Simulation summary

atomic Si on the ferromagnetic Ni(111) surface, 2.1 Si atoms/nm², most stable site | rev-vdW-DF2 | maximum relaxation distance of any host atom 0.06 Å | lattice distortion energy of the host 0.05 eV
atomic Cl on the stepped Ru(10-15) surface, 1.0 chlorine atoms per square nanometre, energetically most favourable site | rev-vdW-DF2 | maximum relaxation distance of any host atom 0.06 Å | lattice distortion energy of the host 0.05 eV
atomic phosphorus occupying a subsurface interstice of aluminum/nickel-terminated NiAl(110), 1.4 P atoms/nm², lowest-energy site 2.15–4.3 Å below the surface | rev-vdW-DF2 (remark: a host atom moved far off its site; metastable, as a structure with a displaced host atom lies lower) | maximum relaxation distance of any host atom 1.48 Å | lattice distortion energy of the host 3.84 eV
transition-state structure for O diffusing into ScSi(010) (Sc termination), axes c < a < b, the most weakly bound atom of an adsorbed layer of 10.3 O atoms/nm² (6 per cell), with the others left on the surface, between its most stable site on the surface and that up to 2.15 Å deep | rev-vdW-DF2 (remark: the saddle leads to a state with another adatom moved) | Δr_max of the host atoms (due to all O in the cell) 1.11 Å | host-lattice strain energy per cell due to all O atoms 3.53 eV
transition-state structure for O diffusing into RuAl(100) (Al termination), adsorbed oxygen at 5.6 atoms per nm² (4 per cell), only the most loosely bound atom going subsurface, between its most favorable sites on the surface and at most 2.15 Å below it | rev-vdW-DF2 (remark: the saddle leads to a state with another adatom moved) | Δr_max of the host atoms (due to all O in the cell) 0.98 Å | host-lattice strain energy per cell due to all O atoms 3.84 eV
P at a subsurface interstitial site of Mo(110), 1.8 P atoms/nm², lowest-energy site 2.15–4.3 Å below the surface | rev-vdW-DF2 (remark: in this small cell a structure with slid planes lies lower) | maximum relaxation distance of any host atom 0.57 Å | lattice distortion energy of the host 3.89 eV
P_ad on the (111) face of Pd, 1.7 phosphorus atoms per square nanometre, energetically most favourable site | rev-vdW-DF2 | maximum relaxation distance of any host atom 0.08 Å | lattice distortion energy of the host 0.08 eV
F occupying an interstitial site under the (131) surface of TiSi2 in the C54 structure with mixed Si/Ti termination, axis order a < b < c, 1.4 F·nm⁻², most stable subsurface site within the first 2.15 Å | rev-vdW-DF2 (remark: a host atom moved far off its site; metastable, as a structure with a displaced host atom lies lower) | maximum relaxation distance of any host atom 1.48 Å | lattice distortion energy of the host 1.40 eV
atomic O on the stepped Rh(211) surface, oxygen overlayer of 9.9 atoms/nm² (7 per cell), most loosely bound atom at its most stable binding site, others left adsorbed | rev-vdW-DF2 | Δr_max of the host atoms (due to all O in the cell) 0.29 Å | host-lattice strain energy per cell due to all O atoms 1.11 eV
subsurface interstitial H under the TiN(100) surface, 1.4 H atoms/nm², most stable site 2.15 to 4.3 Å deep | rev-vdW-DF2 | maximum relaxation distance of any host atom 0.13 Å | lattice distortion energy of the host 0.34 eV
S/Nb(110) penetration TS, S coverage 1.6 × 10¹⁴ cm⁻², lowest-energy adsorption site ↔ lowest-energy subsurface site no deeper than 2.15 Å | rev-vdW-DF2 | maximum relaxation distance of any host atom 1.27 Å | lattice distortion energy of the host 2.60 eV
the transition state for diffusion of N into the stepped Ir(211) surface, the most weakly bound atom of an adsorbed layer of 5.5 N atoms/nm² (4 per cell), with the others left on the surface, between its most stable site on the surface and that up to 2.15 Å deep | rev-vdW-DF2 | Δr_max of the host atoms (due to all N in the cell) 0.97 Å | host-lattice strain energy per cell due to all N atoms 2.74 eV